First-principles data

BiIn7 [P-6m2] | LDA (remark: doubtful: the k-mesh, or the interpolation on it, may be too coarse) | density of states within about 0.4 eV of the Fermi level 0.505 states/eV per atom
PbSi4Ge5 [Cm], neutral Ge monovacancy (V(Ge)) (site 4 of 5), 30-atom supercell | LDA | density of states within about 0.4 eV of the Fermi level 0.215 states/eV per atom
AlMoB MAB phase, N substitutional on B (N(B)), substitution level 1/10 | LDA | density of states within about 0.4 eV of the Fermi level 0.258 states/eV per atom
PtCaSi3 [I4mm], Sc substitutional on Ca (Sc(Ca)), substitution level 1/5 | r²SCAN | density of states within about 0.4 eV of the Fermi level 0.273 states/eV per atom
GaInPSb [P3m1], with +2% equibiaxial strain parallel to (0001) in the ordered crystal's frame | r²SCAN+rVV10+SOC | density of states within about 0.4 eV of the Fermi level 0.127 states/eV per atom
Pd4SiGe3 [I4mm] | rSCAN | density of states within about 0.4 eV of the Fermi level 0.249 states/eV per atom
Mg2PdAg [Cmmm], Hg substituting for Ag, under +1.2% of biaxial strain in the (110) plane, 1 in 8 | PW91 | density of states within about 0.4 eV of the Fermi level 0.339 states/eV per atom
NiCuAl [Imm2], neutral Al-on-Cu antisite, 27-atom cell | AM05 | density of states within about 0.4 eV of the Fermi level 0.432 states/eV per atom
LaB12 [Fm-3m] | GGA-PBE | density of states within about 0.4 eV of the Fermi level 0.086 states/eV per atom
PdPt4 [C2/m] | GGA-PBE (remark: doubtful) | density of states within about 0.4 eV of the Fermi level 1.572 states/eV per atom
Al3ZnC3 [R3m], Cd substitutional on Zn (Cd(Zn)), doped with 14.3% cadmium | RPBE (remark: doubtful) | density of states within about 0.4 eV of the Fermi level 0.391 states/eV per atom
NiSi2 [Fm-3m] | GGA-PBE | density of states within about 0.4 eV of the Fermi level 0.291 states/eV per atom